Computed values

crystal, case, method, remark, result
β-Ga₂O₃:As (C2/m) with [As] = 3.2×10²¹ cm⁻³ (8.33% of the Ga sites), "dopants: neutral and periodic, site neighbors: 6 O, lattice: undoped r2SCAN, site symmetry: m, SOC: off", HSE06 on r2SCAN geometries, not checked against measurements, "calculated centre of gravity of the impurity band in the band gap above the top of the valence band 2.06 eV; calculated lowest energy of the dopant-induced band in the gap, referenced to the top of the valence band 1.53 eV; calculated in-gap impurity band maximum above the valence band edge 2.22 eV; occupancy of the in-gap impurity band 100 %; in-gap IB weight on As 31 %; percentage of the dopant-induced band in the gap residing on the atoms next to arsenic 58 %"
"P-substituted In₂O₃ (Ia-3, 6.25% of the In sublattice, dopant concentration 1.9×10²¹ cm⁻³)", "neutral dopants periodically arranged on sites of symmetry 2 with 6-fold oxygen coordination, undoped lattice constants from r2SCAN, SOC omitted", LAK on r2SCAN geometries, not checked against measurements; the host is distorted throughout the cell; the valence band edge is ill-defined, "calculated centre of gravity of the impurity band in the band gap above the top of the valence band 0.25 eV; calculated lowest energy of the dopant-induced band in the gap, referenced to the top of the valence band 0.14 eV; calculated in-gap impurity band maximum above the valence band edge 0.39 eV; occupancy of the in-gap impurity band 100 %; in-gap IB weight on P 0.0 %; percentage of the dopant-induced band in the gap residing on the atoms next to phosphorus 68 %"
SnO2 (P42/mnm) with Se on 4.17% of the Sn sites (1.1×10²¹ cm⁻³), "periodic array of neutral dopants, at the undoped r2SCAN lattice, no spin-orbit coupling", LAK on r2SCAN geometries, not checked against measurements, "calculated centre of gravity of the impurity band in the band gap above the top of the valence band 0.66 eV; calculated lowest energy of the dopant-induced band in the gap, referenced to the top of the valence band 0.43 eV; calculated in-gap impurity band maximum above the valence band edge 0.72 eV; occupancy of the in-gap impurity band 100 %; in-gap IB weight on Se 19 %; percentage of the dopant-induced band in the gap residing on the atoms next to selenium 58 %"
P42/mnm SnO₂ with [I_O] = 1.7×10²¹ cm⁻³ (3.12% of O sites), "periodic array of neutral dopants, undoped r2SCAN lattice, site symmetry m, no SOC", r²SCAN, "not checked against measurements; the host is distorted throughout the cell; another form is close in energy, and other methods may prefer it", "calculated centre of gravity of the impurity band in the band gap above the top of the valence band 0.39 eV; calculated lowest energy of the dopant-induced band in the gap, referenced to the top of the valence band 0.24 eV; calculated in-gap impurity band maximum above the valence band edge 0.54 eV; occupancy of the in-gap impurity band 100 %; in-gap IB weight on I 28 %; percentage of the dopant-induced band in the gap residing on the atoms next to iodine 5 %"